Calculated properties

According to r2SCAN meta-GGA, an O atom (neighbours Ga at 1.89 Å (which has 5 O), In at 2.17 Å (6 O), In at 2.24 Å (6 O), In at 2.36 Å (6 O)) in a-InGaZnO4 (cooling rate 3 K/ps) (pristine, quenched model 4) (remark: not checked against measurements; a learned potential made the glass) has an O 1s XPS binding energy shift (initial-state approximation) referenced to the mean of all O sites in the defect-free film of 0.19 eV.